According to DFT-r2SCAN, rhombohedral HfZn [#166] has a volume of 17.6 Å³/atom.